Task: estimate the GW (G0W0 from PBE) result for ordered Ge0.25Si0.75O2 (space group Immm).
Answer: calculated bandgap 6.6 eV